W (110), bare, reaction [C4H9S]* + AlEt3 → Et* + [C4H9S]AlEt2 (AlEt3 = triethylaluminium) at a full inhibitor layer of butanethiol (bound by BuSH → C4H9S* + ½ H2; 6.1 per nm²), 1.48 nm² supercell, gas pressure 10 Pa by transition-state theory on optB88-vdW//r2SCAN+rVV10 (remark: not checked against measurements; an inhibitor lifts off the surface, over an unknown barrier; from a constrained structure, not a true saddle; the final products' energy is unknown; with estimated vibrations) => log10 of the net rate per site in s⁻¹, ignoring competing reactions (150 °C) -48.6, log10 of the net rate per site in s⁻¹, ignoring competing reactions (250 °C) -40.0, log10 of the net rate per site in s⁻¹, ignoring competing reactions (350 °C) -34.1
amorphous HfO2 with 6.7 OH per nm², reaction Hf(NO3)4 → Hf(NO3)3* + NO3* at a full inhibitor layer of acetic acid (bound by AcOH + OH* → C2H3O2* + H2O; 6.7 per nm²), less one molecule per cell,, 1.19 nm² cell, gas at 10 Pa by transition-state theory on r2SCAN+rVV10 (remark: not checked against measurements; an unconfirmed saddle; one patch of a glass that a learned potential made; the product can fall back, so it assumes a further step that takes 1 s; with estimated vibrations) => log10 of the net rate per site in s⁻¹, ignoring competing reactions (150 °C) -11.4, log10 of the net rate per site in s⁻¹, ignoring competing reactions (250 °C) -10.7, log10 of the net rate per site in s⁻¹, ignoring competing reactions (350 °C) -11.5
pristine TiN(100), reaction 4 PC8H18O3* → P2C16H34O5* + PC8H19O3* + PC8H17O3* + H2O* at a full inhibitor layer of octylphosphonic acid (bound by OctPO3H2 → PC8H18O3* + ½ H2; 5.0 per nm²), surface cell area 1.78 nm² by transition-state theory on r2SCAN+rVV10 (remark: this method missed its lab check on layers' densities and losses; a higher saddle may lie on the way; faster ways of decomposing weren't searched; other bonds change too; the product can fall back, so it assumes a further step that takes 1 s; the products may lie far above their lowest places; the saddle may be that of another motion; with estimated vibrations) => log10 of the net rate per site in s⁻¹, ignoring competing reactions (150 °C) -15.7, log10 of the net rate per site in s⁻¹, ignoring competing reactions (250 °C) -12.7, log10 of the net rate per site in s⁻¹, ignoring competing reactions (350 °C) -10.7, log10 of the net rate per site in s⁻¹, ignoring competing reactions (450 °C) -9.2
dried amorphous SiO2, with strained, exposed Si and 1.4 free OH per nm², reaction [C2H6N]* + Ru(tmm)(CO)3 → [C2H6N]Ru(tmm)(CO)2* + CO (Ru(tmm)(CO)3 = tricarbonyl(trimethylenemethane)ruthenium) at a full inhibitor layer of (dimethylamino)trimethylsilane (bound by SiMe3(NMe2) → SiC3H9* + C2H6N*; 0.7 per nm²), 1.45 nm² cell, gas at 10 Pa by transition-state theory on optB88-vdW//r2SCAN+rVV10 (remark: not checked against measurements; an unconfirmed saddle; one patch of a glass that a learned potential made; the slab has a lower form; with estimated vibrations) => log10 of the net rate per site in s⁻¹, ignoring competing reactions (150 °C) -17.4, log10 of the net rate per site in s⁻¹, ignoring competing reactions (250 °C) -14.3, log10 of the net rate per site in s⁻¹, ignoring competing reactions (350 °C) -12.1
Cu (111), bare, reaction Ru(EtCp)2 → C14H17Ru* + H* (by C-H scission; Ru(EtCp)2 = bis(ethylcyclopentadienyl)ruthenium) at a full inhibitor layer of butyl(dimethylamino)dimethylsilane (bound by SiMe2(nBu)(NMe2) → SiC8H20N* + ½ H2; 1.3 per nm²), less one molecule per cell,, 1.48 nm² supercell, gas pressure 10 Pa by transition-state theory on optB88-vdW//r2SCAN+rVV10 (remark: not checked against measurements; an unconfirmed saddle; assumes that the H is carried off; the inhibitors move aside, over an unknown barrier; with estimated vibrations) => log10 of the net rate per site in s⁻¹, ignoring competing reactions (150 °C) -4.8, log10 of the net rate per site in s⁻¹, ignoring competing reactions (250 °C) -4.0, log10 of the net rate per site in s⁻¹, ignoring competing reactions (350 °C) -3.4
Ru (0001), bare, reaction CoCp2 → C10H9Co* + H* (by C-H scission; CoCp2 = bis(cyclopentadienyl)cobalt) at a full inhibitor layer of acetylacetone (enol) (bound by Hacac → C5H7O2* + ½ H2; 2.5 per nm²), 1.57 nm² supercell, gas pressure 10 Pa by transition-state theory on r2SCAN+rVV10 (remark: not checked against measurements; an unconfirmed saddle; assumes that the H is carried off; the inhibitors move aside, over an unknown barrier; with estimated vibrations) => log10 of the net rate per site in s⁻¹, ignoring competing reactions (150 °C) 0.5, log10 of the net rate per site in s⁻¹, ignoring competing reactions (250 °C) 0.2, log10 of the net rate per site in s⁻¹, ignoring competing reactions (350 °C) 0.1
Cl-terminated Si$_{0.5}$Ge$_{0.5}$(100)-(2×1) (one Cl per dimer atom), reaction PH2(tBu) → PH(tBu)* + H* (PH2(tBu) = (tert-butyl)phosphine), 1.22 nm² supercell, gas pressure 10 Pa by transition-state theory on ωB97M-V//r2SCAN+rVV10 (remark: r2SCAN+rVV10 missed its lab check on sticking probabilities; a lower, reacted state exists; one random arrangement of the alloy; the product can fall back, so it assumes a further step that takes 1 s; with estimated vibrations) => log10 of the net rate per site in s⁻¹, ignoring competing reactions (150 °C) -15.9, log10 of the net rate per site in s⁻¹, ignoring competing reactions (250 °C) -15.4, log10 of the net rate per site in s⁻¹, ignoring competing reactions (350 °C) -15.0, log10 of the net rate per site in s⁻¹, ignoring competing reactions (450 °C) -14.7